First-principles data

We ran HSEsol on Sb2TeBr (R-3m) and found that its ΔEf is -0.26 eV atom⁻¹.
When Tl2Cu3Se6O18 (P-1) is calculated with r2SCAN+U, the ΔEf is -0.90 eV atom⁻¹.
We ran r2SCANh on Mg2Sn3O8 (P63mc) and found that its ΔEf is -2.14 eV atom⁻¹.
When BaSr2P2O8 (R3m) is calculated with r²SCAN, the ΔEf is -3.14 eV atom⁻¹.